DFT results

Calculations on scission of Al(CH3)F2* into Al(CH3)F* and F* on γ-TiAl(110) terminated by Al with harmonic transition-state theory on optB88-vdW//rev-vdW-DF2 (remark: the same calculation in rev-vdW-DF2 missed its lab check on barriers) yield a log10 k_f(200 °C) in s⁻¹ of 6.6, a log10 k_f(300 °C) in s⁻¹ of 7.8, a log10 k_f(400 °C) in s⁻¹ of 8.6, a lg(k_rev/s⁻¹) at 300 °C, site-normalised, unit coverages of 11.2 and a log10 of the reactive sticking coefficient at 300 °C of 0.0.

With HSE06 on r2SCAN+rVV10 geometries, we obtain for W-doped anatase TiO2 (2 W on Ti sites and 1 Ti vacancy per 8 formula units) (lowest arrangement found, stress-free) (remark: the same calculation in r2SCAN+rVV10 missed its lab check; these methods wrongly put other TiO2 phases below rutile) an energy difference ΔE relative to the rutile structure of -20.8 meV per formula unit.

With r2SCAN with semicore states, we obtain for an O atom (bonded to 2 In and 2 Zn at 2.09 to 2.17 Å) in non-crystalline In-Zn oxide of metal composition In:Zn = 1:3 (defect-free, quenched sample 1) (remark: such values missed their lab check; a learned potential made the glass) a NQCC C_Q for ¹⁷O of 4.25 MHz.

Calculations on an O atom (neighbours Zn at 1.85 Å (which has 3 O), Zn at 1.97 Å (5 O), In at 2.08 Å (4 O); 2.81 Å from the defect) at an O vacancy holding one H (charge +1; as H on metal; the missing O was bonded to 1 In, 1 Ga and 2 Zn; nearest metals Ga at 1.9 Å, Zn at 2.0 Å, Zn at 2.4 Å, In at 2.8 Å and Zn at 3.6 Å) in amorphous In-Ga-Zn-O (In:Ga:Zn = 1:3:6) with r2SCAN (remark: such values missed their lab check; a learned potential made the glass) yield a NQCC C_Q for ¹⁷O of 5.84 MHz and a quadrupole asymmetry parameter η of 0.27.

Calculations on the ligand-exchange reaction Ir(acac)(CO)2 + SiH2Cl2 → IrCl(CO)2 + SiH2ClOC(CH3)(CHC(CH3)(O)) in the gas phase (acac: acetylacetonate) with ωB97M-V//ωB97X-D3(BJ) (remark: not checked against measurements) yield an enthalpy change at 298 K from the separated reactants to the singlet activated complex of step 2 of 2 of 81.8 kJ/mol.

With r2SCAN, we obtain for wurtzite AlN with Zn on 8.33% of the cation sites and Ti on 8.33% of the cation sites ((0001) film at +1% biaxial strain, one quasi-random Al40Zn4Ti4N48 cell, single domain) (remark: not checked against measurements) an elastic stiffness C11 of 356 GPa, an elastic stiffness C12 of 129 GPa, an elastic stiffness C13 of 112 GPa, an elastic stiffness C33 of 304 GPa and an elastic stiffness C44 of 114 GPa.

Calculations on an In atom (bonded to 6 O at 2.11 to 2.32 Å) in amorphous In-Ga-Zn-O (In:Ga:Zn = 4:2:3) (defect-free, quenched sample 5) with r2SCAN with semicore states (remark: such values missed their lab check, which had only other elements; a learned potential made the glass) yield a ¹¹⁵In quadrupole coupling C_Q (eQV_zz/h) of -145 MHz.

With r2SCAN + harmonic transition-state theory, we obtain for interstitial S diffusion in Cu (No. 225) (under 1 bar each of H2S and H2, as if the solution stayed dilute and no compound formed) (remark: not checked against measurements; the small cell strains the saddle, raising its energy) a log10 P (permeability in atoms/m/s, T = 100 °C) of -26.9, a log10 P (permeability in atoms/m/s, T = 400 °C) of -5.8 and a log10 P (permeability in atoms/m/s, T = 800 °C) of 4.1.

Calculations on an O atom (neighbours Zn at 1.97 Å (which has 3 O), Zn at 2.04 Å (4 O), In at 2.20 Å (6 O), In at 2.25 Å (6 O); 3.54 Å from the defect) at an O vacancy holding one H (charge 0; as H on metal; the missing O was bonded to 1 In, 1 Ga and 1 Zn; nearest metals In at 1.8 Å, Zn at 2.0 Å, Ga at 2.3 Å, In at 3.7 Å and Zn at 4.1 Å) in amorphous InGaZnO4 of low density (4.75 g/cm³) with r2SCAN (remark: not checked against measurements; a learned potential made the glass; this form is never the stable one in HSE06) yield an isotropic hyperfine interaction constant of the ¹⁷O nucleus of -19.1 MHz, a smallest-magnitude ¹⁷O A-tensor principal component of -14.7 MHz, an intermediate-magnitude ¹⁷O A-tensor principal component of -14.7 MHz and a largest-magnitude principal value of the ¹⁷O hyperfine tensor of -27.8 MHz.

Calculations on an Ir adatom on Co(0001) with transition-state theory on RPBE (remark: the same calculation in r2SCAN+rVV10 missed its lab check on barriers) yield an adatom hop rate per path along the easy diffusion direction at 25 °C of 5.6e+09 s⁻¹, an adatom hop rate per path along the easy diffusion direction at 100 °C of 1.8e+10 s⁻¹ and an adatom hop rate per path along the easy diffusion direction at 250 °C of 6.8e+10 s⁻¹.

With unimolecular rate theory on ωB97M(2)//PBE0-D3(BJ), we obtain for gaseous cyclo[C(CH3)CH2CH2CHCHCH] (10 Pa in 100 Pa of N2) (remark: the same calculation in ωB97M-V missed its lab check on main-group rates; faster routes may be missing) a log10 of the upper limit to the total single-step unimolecular decomposition rate in s⁻¹ at 100 °C of -27.6, a log10 of the upper limit to the total single-step unimolecular decomposition rate in s⁻¹ at 200 °C of -18.2, a log10 of the upper limit to the total single-step unimolecular decomposition rate in s⁻¹ at 300 °C of -12.1, a log10 of the upper limit to the total single-step unimolecular decomposition rate in s⁻¹ at 400 °C of -7.7 and a lower bound on the temperature at which the total one-step unimolecular decomposition rate reaches 0.01 s⁻¹ of 600 °C.

With HSE06-D3(BJ)//r2SCAN+rVV10, we obtain for the reaction O-H* + Hf(NO3)4 → O-Hf(NO3)3* + HNO3 at a full inhibitor layer of acetic acid (bound by AcOH + OH* → C2H3O2* + H2O; 3.4 per nm²) on OH-terminated amorphous SiO2 (4.1 OH nm⁻²) (1.45 nm² cell) (remark: not checked against measurements; one patch of a glass that a learned potential made; the slab has a lower form) an E_TS relative to the separated reactants of 0.49 eV, an activation energy from the adsorbed state of 1.81 eV, a transition-state destabilization by the inhibitor (positive if raised), inhibited minus uninhibited surface at their respective best sites of 0.84 eV, a final-state energy with products adsorbed, relative to reactants at infinite separation of 0.47 eV and an E(separated products) − E(separated reactants) of 0.17 eV.

Calculations on the Ga self-interstitial in wurtzite GaN (in its lowest form at each charge) with DD-r2SCAN (remark: not checked against measurements) yield a minimum principal component of the elastic dipole tensor, charge state +2, Fermi level at the valence band maximum (positive for expansion) of 21.9 eV, an intermediate principal value of the force dipole tensor (elastic dipole, positive for dilation of the crystal) in the +2 charge state, E_F at the valence band top of 21.9 eV and a largest principal value of the elastic dipole tensor in charge state +2 with the Fermi level at the VBM (positive for lattice expansion) of 24.3 eV.

With r2SCAN, we obtain for wurtzite ZnO with Na on 4.17% of the cation sites and Ga on 4.17% of the cation sites (stress-free, one quasi-random Zn44Na2Ga2O48 cell) (remark: the same calculation in r2SCAN+rVV10 missed its lab check) an ordinary component of the high-frequency dielectric tensor, E ⊥ c of 4.23 and an electronic dielectric constant along [0001] of 4.28.

With a mean-field microkinetic model on optB88-vdW//rev-vdW-DF2 (worse than guessing on published processes), we obtain for thermal ALD of Mo3Si on Si-terminated Mo3Si(110) using MoO2Cl2 and then SiH3Cl (doses: 10 Pa for 2 s then 100 Pa for 10 s, with 5 s purges) (remark: this model missed its lab check; some by-products' volatility is assumed; saturation is unsure, as dense layers rebuild the surface; no growth of Mo3Si, with solid SiO2 favoured; that may be false, as this functional puts deposition too far uphill) a net Mo loading per cycle at T = 200 °C of 0.00 atoms/nm², a net Si loading per cycle at T = 200 °C of 0.00 atoms/nm², a net Mo loading per cycle at T = 300 °C of 0.00 atoms/nm², a net Si loading per cycle at T = 300 °C of 0.00 atoms/nm², a net Mo loading per cycle at T = 400 °C of 0.00 atoms/nm² and a net Si loading per cycle at T = 400 °C of 0.00 atoms/nm².

Calculations on the Co interstitial in B4C (No. 8) with HSE06 (remark: a lower state may be missing; this method missed its lab check on levels) yield a PL FWHM (300 K, electron capture, initial charge +1) of 0.42 eV.